Calculated properties

Calculations on polar orthorhombic (Pca21) Hf$_{0.5}$Zr$_{0.5}$O$_{2}$ with La on 6.25% of the cation sites and compensating vacancies on 1.56% of the O sites ((001) epitaxial film, -3% biaxial strain, alloy modeled by one Hf$_{15}$Zr$_{15}$La$_{2}$O$_{63}$ SQS) with r2SCAN+rVV10 (remark: not checked against measurements) yield an a-axis lattice constant of 5.123 Å, a lattice parameter b of 4.914 Å and a unit-cell dimension along the c axis of 5.223 Å.